Computed values

TlAg4Ac (F-43m)
functional: r²SCAN
bulk elastic modulus: 73 GPa

InYN2 (Pmma), (100) slab
functional: r²SCAN
ionization potential: 4.36 eV

CaTi2SnO6 (Pmn21)
functional: r2SCAN+rVV10
net magnetization: 0.00 Bohr magnetons per atom

AuCu3-type Sn3Y (Pm-3m)
functional: anisotropic Eliashberg theory in r2SCAN
anisotropic Eliashberg Tc (r2SCAN): 7.6 K

Ru6Ca4O19 (I23)
functional: r²SCAN
bulk elastic modulus: 129 GPa

In2IrLa (Pbcm), (170) slab
functional: r²SCAN
surface energy per unit area: 1.00 J/m^2

MgSbF5 (P-1)
functional: r2SCAN+rVV10
crystallographic density Dx: 4.14 g/cc
cohesive energy (E_coh): 4.31 eV atom⁻¹

Ni2Sc7Te2 (Imm2)
functional: r²SCAN
bulk elastic modulus: 77 GPa

SrTe3O8 (C2/c)
functional: HSE06
calculated Eg (direct): 4.08 eV
calculated electronic band gap Eg with SOC included: 4.00 eV
crystallographic density Dx: 5.64 g/cc
decomposition energy ΔEd (compound minus competing phases): -8 meV atom⁻¹

KNi2In9 (P6/mmm)
functional: r²SCAN
width of the photon-energy range with indefinite permittivity: 0.00 eV
CIE 1976 a,b chroma: 2
perceptual lightness L*: 85.4
a*: 2
b*: 0.0
plasma energy (minimum over polarisation directions): 3.49 eV

MgTeO4 (P21/c), element: O
functional: harmonic phonons in HSE06 (as a correction to r2SCAN's)
per-axis RMS thermal displacement of O atoms at 0 K from HSE06: 0.0526 angstrom
per-axis RMS thermal displacement of O atoms at 298 K from HSE06: 0.072 angstrom

CuSc3 (Pnma), (120) slab
functional: r²SCAN
surface energy per unit area: 1.50 J/m^2

BiSbTe2S (R3m)
functional: HSE06, with r2SCAN's spin-orbit correction
calculated absorber energy bandgap (Eg) in the photodiode: 0.31 eV

Mg4NiIn (P4/mmm), (203) surface, no spin
functional: r²SCAN
surface energy per unit area: 0.76 J/m^2

ScNdSi (I4/mmm)
functional: r2SCAN+rVV10
shear modulus G: 50 GPa
Young modulus: 122 GPa

VB3 (C2/m)
functional: phonons alone in r2SCAN, at 300 K
electron mean free path λ at 300 K (r2SCAN, with any SOC correction): 18.1 nm
phonon-limited electrical resistivity at 300 K: 14.28 micro-ohm cm